{"formula": "CsKNa2Te2", "sg": "P4mm", "case": "+2.4% biaxial strain in the (110) plane", "xc": "PET-OMat-S (machine-learned potential)", "lowest ω_opt(Γ) (< 0 if imaginary) [cm-1]": 42.42}